According to r2SCAN+rVV10, ferroelectric t-PbZr0.5Ti0.5O3(001) (P4mm) between (001)-oriented aluminum plates with no voltage across them (17 cation planes thick, ending in PbO, ordered alloy, fcc Al strained to fit the film, abrupt single-domain model) (remark: the same calculation in HSE06 missed its lab check; an electrode reconstructed) has an electron injection barrier at the electrode from which the polarization points away of 1.16 eV, an n-type SBH (polarization into the interface) of 0.45 eV, a hole Schottky barrier height with polarization pointing away from the interface of 1.65 eV and a depth of the valence-band maximum below the electrode Fermi level (P toward the interface) of 2.36 eV.
At the PBE0-D3(BJ)//ωB97X-D3(BJ) level, the OH⁻ + CF3SO2 fragmentation channel in DEA to gaseous CF3SO3H (parent molecule: trifluoromethanesulfonic acid) (remark: not checked against measurements) shows a reaction threshold energy from thermochemistry at 0 K of 2.03 eV.